| formula | system | method | remark | initial-state contribution to the In 1s binding energy shift from the average over In atoms in the defect-free film [eV] | initial-state contribution to the In 1s binding energy shift, referenced to the same atom with no defect present [eV] |
|---|---|---|---|---|---|
| non-crystalline In-Ga oxide of metal composition In:Ga = 3:1 | In atom (bonded to 6 O; to 5 O without the defect; 3.99 Å from the defect) at an O vacancy holding one H (charge -1; as H on metal; the missing O was bonded to 3 In and 1 Ga; nearest metals In at 2.1 Å, In at 2.2 Å, Ga at 2.5 Å, In at 2.7 Å and In at 3.6 Å) | DFT (r2SCAN) | not checked against measurements; a learned potential made the glass; it may ionize in a larger cell; metals trap two of the electrons, and in HSE06 such forms are almost never as stable as charge +1; without the cell's charged background, about 0.2 eV higher per unit of positive charge; with the core hole its sign may differ | 0.27 | 0.38 |
| amorphous In-Ga-Zn oxide (In:Ga:Zn = 10:1:1) | In atom (bonded to 6 O; 3.56 Å from the defect) at an O vacancy holding two H (charge +2; as one H on metal and a hydroxyl; the missing O was bonded to 2 In and 1 Ga; nearest metals Ga at 1.8 Å, In at 2.0 Å, In at 2.3 Å, In at 3.2 Å and In at 3.5 Å) | DFT (r2SCAN) | not checked against measurements; a learned potential made the glass; without the cell's charged background, about 0.2 eV higher per unit of positive charge; with the core hole its sign may differ | -0.42 | 0.04 |
| amorphous phase of In-Ga-Zn-O with 3:1:1 cation stoichiometry | In atom (bonded to 5 O; to 6 O without the defect; 2.01 Å from the defect) at an O vacancy (charge 0; the missing O was bonded to 3 In; nearest metals In at 1.7 Å, In at 1.9 Å, In at 2.0 Å, In at 3.6 Å and Zn at 3.7 Å) | DFT (r2SCAN) | not checked against measurements; a learned potential made the glass; with the core hole its sign may differ | 0.80 | 0.48 |
| In$_{2}$O$_{3}$ in the amorphous phase | In atom (bonded to 5 O; 3.17 Å from the defect) at interstitial H (charge -1; as a hydroxyl; nearest metals In at 2.5 Å, In at 2.7 Å, In at 2.9 Å, In at 2.9 Å and In at 3.1 Å) | DFT (r2SCAN) | not checked against measurements; a learned potential made the glass; the structure isn't a minimum in HSE06; it may ionize in a larger cell; metals trap two of the electrons, and in HSE06 such forms are almost never as stable as charge +1; without the cell's charged background, about 0.2 eV higher per unit of positive charge; with the core hole its sign may differ | -0.15 | 0.03 |